V₆MoFe in P4/mmm, #123, +2.4% biaxial strain in (001), no Poisson relaxation / v2-sregTM / N(E) within ~0.2 eV of EF: 1.109 states/eV per atom
Pt₂Ge₃Se₅ in R3̄m, #166, pressure: 12 GPa / HSE06 (remark: doubtful) / N(E) within ~0.2 eV of EF: 0.333 states/eV per atom
ScHfCoNi in F4̄3m, #216, [001], [110] shear strain component = +2.25% / HSE06 / N(E) within ~0.2 eV of EF: 0.515 states/eV per atom / Fermi-surface average of vF: 5.360 10⁵ m/s / strain energy per atom: 1.601 meV atom⁻¹ / shear stress: 1.434 GPa
δ-WN in P-6m2, +1.5% uniaxial strain along [0001] / HSE06 / N(E) within ~0.2 eV of EF: 0.439 states/eV per atom / Fermi-surface average of vF: 8.297 10⁵ m/s / strain energy per atom: 3.623 meV atom⁻¹ / σ_uniaxial (tensile > 0): 7.254 GPa
ordered In₀.₅Al₀.₅Te in R3̄m, #166 / PBEsol / N(E) within ~0.2 eV of EF: 0.298 states/eV per atom / Fermi-surface average of vF: 6.897 10⁵ m/s / arithmetic mean of the Voigt and Reuss shear moduli: 18.22 GPa / Young's modulus (Voigt–Reuss–Hill average): 47.47 GPa / elastic stiffness coefficient c11: 75.93 GPa / elastic stiffness coefficient c12: 29.98 GPa
MoNi₃ in Pmmn, #59, +2.4% isotropic strain within the (001) plane / HSE06 / N(E) within ~0.2 eV of EF: 0.461 states/eV per atom / strain energy per atom: 16.92 meV atom⁻¹ / mean in-plane stress (negative in compression): 9.745 GPa
gallium selenide in Fm3̄m, #225 / LDA / N(E) within ~0.2 eV of EF: 0.416 states/eV per atom / Fermi-surface average of vF: 9.868 10⁵ m/s
BaYPt₄ in F4̄3m, #216 / HSE12 / N(E) within ~0.2 eV of EF: 0.436 states/eV per atom